r2SCAN run on NbPdPt [Imm2] finished: resistivity–mean free path product along the worst axis = 18.7 ×10⁻¹⁶ Ω m²
r2SCAN run on Na3TbDy2O6 [C2/m] finished: effective hole mass parallel to b = 2.6 m_0, hole effective mass along [100] = 2.6 m_0, hole effective mass perpendicular to the ab plane = 4.3 m_0
r2SCAN run on RhSnTe [P21/c] finished: elastic constant C11 = 176 GPa, elastic constant C12 = 61.5 GPa, elastic constant C13 = 63.8 GPa, elastic constant C22 = 221 GPa, elastic constant C23 = 59.4 GPa, elastic constant C33 = 167 GPa
r2SCAN+rVV10 run on AgTe [C2/m] finished: color coordinate L* = 65, a* coordinate in CIELAB color space = -1, color parameter b* = -8, CIELAB chroma = 8